Calculated properties

## RhMg2Sr (Cmcm), (001) face, 8.0 Å slab
HSE06 results
work function φ: 3.32 eV

## V2Zr (P63/mmc), (10-10) face, 8.9 Å slab
PBEsol results
work function φ: 3.71 eV